the reaction RuO(Me-amd)* → RuO* + Me-amd* on Ru(0001), Me-amd: N,N'-dimethylacetamidinate; harmonic transition-state theory on r2SCAN+rVV10//rev-vdW-DF2 (remark: the same calculation in rev-vdW-DF2 missed its lab check on barriers); log₁₀ of the forward rate constant kf (s⁻¹) at 200 °C 7.3; log₁₀ of the forward rate constant kf (s⁻¹) at 300 °C 8.5; log₁₀ of the forward rate constant kf (s⁻¹) at 400 °C 9.4; log10 of the reverse rate constant in s⁻¹ at 300 °C, per site at unit coverages 8.3
the reaction CH2CHCCH* → CHCHCCH* + H* on Mo(110); harmonic transition-state theory on RPBE//rev-vdW-DF2; log₁₀ of the forward rate constant kf (s⁻¹) at 200 °C 8.7; log₁₀ of the forward rate constant kf (s⁻¹) at 300 °C 9.5; log₁₀ of the forward rate constant kf (s⁻¹) at 400 °C 10.1; log10 of the reverse rate constant in s⁻¹ at 300 °C, per site at unit coverages 6.0; log10 of the reactive sticking probability at 300 °C 0.0